Simulation summary

Task: estimate the PET-MAD-S 1.6 (machine-learned potential) result for Cs2K2BeBi2 [R-3m].
Answer: modulus of rigidity (Hill average) 3.30 GPa, modulus of elasticity (Hill average) 9.00 GPa, elastic constant C11 18.76 GPa, elastic constant C12 6.88 GPa, elastic constant C13 6.26 GPa and elastic constant C33 22.06 GPa

Task: estimate the rigid-ion Morse (force field) result for LiZn2ScO4 [I-42m].
Answer: modulus of rigidity (Hill average) 25.70 GPa, modulus of elasticity (Hill average) 71.95 GPa, elastic constant C11 122.9 GPa, elastic constant C12 114.3 GPa, elastic constant C13 113.1 GPa and elastic constant C33 165.4 GPa

Task: estimate the MACE-MPA-0 (machine-learned potential) result for the Y-Pd-Ag compound Y2PdAg [Fm-3m].
Answer: modulus of rigidity (Hill average) 28.60 GPa, modulus of elasticity (Hill average) 75.69 GPa, elastic constant C11 110.2 GPa, elastic constant C12 51.87 GPa, elastic constant C44 28.25 GPa and VRH Poisson's ratio 0.323

Task: estimate the PBEsol result for KCa2InBr6 (potassium calcium indium bromide) [R3].
Answer: modulus of rigidity (Hill average) 7.34 GPa, modulus of elasticity (Hill average) 19.75 GPa, elastic constant C11 34.62 GPa, elastic constant C12 21.54 GPa and elastic constant C13 16.36 GPa

Task: estimate the PET-OMAD-S (machine-learned potential) result for ScHf3Zr [Cm].
Answer: modulus of rigidity (Hill average) 32.08 GPa, modulus of elasticity (Hill average) 86.49 GPa, ω_max(Γ) of the simulation cell 197.1 cm^-1, mixing energy relative to ScZr4 and ScHf4 in the I4/m structure -1.643 meV/atom, VRH Poisson's ratio 0.348 and longitudinal wave speed c_L in a polycrystal 3.670 km/s

Q: What does LDA give for Ge2In2STe4 [P-3m1] (remark: doubtful: the cell is unstable against strain in DFT)?
A: The modulus of rigidity (Hill average) is 12.30 GPa, the modulus of elasticity (Hill average) is 33.33 GPa, the elastic constant C11 is 83.18 GPa, the elastic constant C12 is 34.35 GPa, the elastic constant C13 is 22.94 GPa and the elastic constant C33 is 42.43 GPa.

Q: What does PET-MAD-S 1.6 (machine-learned potential) give for the Ti-Ta-W-Ga compound TiTaWGa [F-43m]?
A: The modulus of rigidity (Hill average) is 52.71 GPa, the modulus of elasticity (Hill average) is 143.3 GPa, the elastic constant C11 is 198.1 GPa, the elastic constant C12 is 154.6 GPa, the elastic constant C44 is 93.96 GPa and the VRH Poisson's ratio is 0.359.

Task: estimate the PET-OMAD-S (machine-learned potential) result for Ta3InC (tantalum indium carbide) [Cmcm].
Answer: modulus of rigidity (Hill average) 77.71 GPa, modulus of elasticity (Hill average) 204.2 GPa, VRH Poisson's ratio 0.314, longitudinal wave speed c_L in a polycrystal 4.504 km/s, polycrystalline transverse sound velocity 2.345 km/s and elastic Debye temperature θ_D 311.7 K

Task: estimate the PET-MAD-S 1.6 (machine-learned potential) result for CaLaLiS3 [C2/m].
Answer: modulus of rigidity (Hill average) 21.09 GPa, modulus of elasticity (Hill average) 54.33 GPa, VRH Poisson's ratio 0.288, longitudinal wave speed c_L in a polycrystal 4.612 km/s, polycrystalline transverse sound velocity 2.515 km/s and elastic Debye temperature θ_D 291.9 K

Q: What does PET-MAD-S 1.6 (machine-learned potential) give for KNaSn2Cl6 (potassium sodium tin chloride) [R3]?
A: The modulus of rigidity (Hill average) is 3.54 GPa, the modulus of elasticity (Hill average) is 9.22 GPa, the elastic constant C11 is 14.06 GPa, the elastic constant C12 is 8.42 GPa, the elastic constant C13 is 3.81 GPa and the elastic constant C33 is 11.65 GPa.

Q: What does PBEsol give for GeSi3 [P-6m2]?
A: The modulus of rigidity (Hill average) is 58.61 GPa, the modulus of elasticity (Hill average) is 143.8 GPa, the elastic constant C11 is 176.0 GPa, the elastic constant C12 is 50.58 GPa and the elastic constant C13 is 33.44 GPa.

Task: estimate the HSE06 result for Hg4AsP7 [P1].
Answer: modulus of rigidity (Hill average) 33.79 GPa, modulus of elasticity (Hill average) 85.69 GPa, ω_max(Γ) of the simulation cell 470.2 cm^-1, mixing energy relative to HgP2 and HgAs2 in the Pna21 structure 8.235 meV/atom, VRH Poisson's ratio 0.268 and longitudinal wave speed c_L in a polycrystal 4.070 km/s